According to r²SCAN, Gd_C in 3C-SiC has a d_min(Gd–C), q = 0 of 2.45 Å and a Δr(Gd) from the lattice site, q = 0 of 0.89 Å.